{"compound": "orthorhombic Ti3Rh5", "space_group": "Pbam, No. 55", "method": "r2SCAN meta-GGA", "DOS at EF [per eV per atom]": 0.49}
{"compound": "Ti4Au2Zn5", "space_group": "P2/m", "method": "r2SCAN meta-GGA", "DOS at EF [per eV per atom]": 0.58}